compound; space group; method; largest spin polarisation along any direction of a current that phonons alone scatter [%]; size of the mean spin polarisation of a current that phonons alone scatter [%]; phonon-limited resistivity at 300 K along the best direction [μΩ cm]
Mo3Mn3B4; Amm2; PBEsol; 0.00; 0.00; 50.36